{"formula": "NaHgPO4", "sg": "No. 63", "case": "Ge_P defect, site fraction 1/4", "xc": "r²SCAN", "net spin magnetization integrated over the cell [Bohr magnetons]": 1, "maximum atom-resolved spin moment [Bohr magnetons]": 0.282}
{"formula": "Ag4TeO4S", "sg": "P213", "case": "Zn substituting for Ag (3-fold site), 1 in 16", "xc": "GGA-PBEsol", "remark": "doubtful", "net spin magnetization integrated over the cell [Bohr magnetons]": 0.461, "maximum atom-resolved spin moment [Bohr magnetons]": 0.029}
{"formula": "CuSbS", "sg": "Pnma", "case": "Nb substituting for Sb, 1 in 8", "xc": "PBEsol+SOC", "remark": "doubtful: the moment doesn't fit the electron count, so bands are partly filled on this k-mesh", "net spin magnetization integrated over the cell [Bohr magnetons]": 1.442, "maximum atom-resolved spin moment [Bohr magnetons]": 0.961, "max. abs. orbital moment on a single atom [Bohr magnetons]": 0.052}
{"formula": "RbK2Mn2F7", "sg": "No. 139", "case": "Fe_Mn defect, site fraction 1/4", "xc": "GGA-PBEsol", "remark": "not the ground state", "net spin magnetization integrated over the cell [Bohr magnetons]": 19, "maximum atom-resolved spin moment [Bohr magnetons]": 4.308}
{"formula": "KNa2YI6", "sg": "No. 146", "case": "V_I⁰ defect (site 1 of 2), 30 atoms per supercell", "xc": "LDA", "net spin magnetization integrated over the cell [Bohr magnetons]": 1.001, "maximum atom-resolved spin moment [Bohr magnetons]": 0.240}
{"formula": "Gd2ZnO4", "sg": "No. 12", "case": "Al_Zn defect, site fraction 1/4", "xc": "r²SCAN", "net spin magnetization integrated over the cell [Bohr magnetons]": 57, "maximum atom-resolved spin moment [Bohr magnetons]": 6.923}
{"formula": "GaS", "sg": "R-3m", "case": "V substituting for S, 12.5% V", "xc": "rVV10", "net spin magnetization integrated over the cell [Bohr magnetons]": 1, "maximum atom-resolved spin moment [Bohr magnetons]": 1.119}
{"formula": "Ta2O5", "sg": "Pmmn", "case": "Zr substituting for Ta, 25% Zr", "xc": "LDA", "remark": "doubtful", "net spin magnetization integrated over the cell [Bohr magnetons]": 0.308, "maximum atom-resolved spin moment [Bohr magnetons]": 0.139}
{"formula": "triclinic CaGe2O5", "case": "Ag_Ge defect (site 3 of 3), site fraction 1/8", "xc": "r2SCAN+rVV10", "net spin magnetization integrated over the cell [Bohr magnetons]": 1, "maximum atom-resolved spin moment [Bohr magnetons]": 0.653}
{"formula": "RhBO3", "sg": "No. 167", "case": "Pt_Rh defect, site fraction 1/8", "xc": "mBJ", "net spin magnetization integrated over the cell [Bohr magnetons]": 1, "maximum atom-resolved spin moment [Bohr magnetons]": 0.539}
{"formula": "Cu3VS4", "sg": "I-42m", "case": "neutral V vacancy, 32-atom cell", "xc": "vdW-DF2", "remark": "doubtful", "net spin magnetization integrated over the cell [Bohr magnetons]": 0.025, "maximum atom-resolved spin moment [Bohr magnetons]": 0.002}
{"formula": "nickel orthovanadate", "sg": "No. 64", "case": "Ru_V defect, site fraction 1/4", "xc": "r2SCAN+rVV10", "net spin magnetization integrated over the cell [Bohr magnetons]": 11, "maximum atom-resolved spin moment [Bohr magnetons]": 1.617}
{"formula": "Ba2ZnO3", "sg": "No. 15", "case": "Na_Ba defect (site 2 of 2), site fraction 1/8", "xc": "GGA-PBEsol", "remark": "doubtful", "net spin magnetization integrated over the cell [Bohr magnetons]": 0.105, "maximum atom-resolved spin moment [Bohr magnetons]": 0.018}
{"formula": "TaAgS2", "sg": "No. 194", "case": "V_Ta⁰ defect, 32 atoms per supercell", "xc": "r²SCAN", "remark": "doubtful: the moment doesn't fit the electron count, so bands are partly filled on this k-mesh", "net spin magnetization integrated over the cell [Bohr magnetons]": 0.554, "maximum atom-resolved spin moment [Bohr magnetons]": 0.053}
{"formula": "CdHgZn6Se8", "sg": "P-42m", "case": "Sb substituting for Zn (site 1 of 3), 16.7% Sb", "xc": "HSE", "remark": "doubtful", "net spin magnetization integrated over the cell [Bohr magnetons]": 0.500, "maximum atom-resolved spin moment [Bohr magnetons]": 0.167}
{"formula": "chalcopyrite-type CuPN2", "case": "Pt_Cu defect, site fraction 1/8", "xc": "r2SCAN+rVV10", "net spin magnetization integrated over the cell [Bohr magnetons]": 1, "maximum atom-resolved spin moment [Bohr magnetons]": 0.510}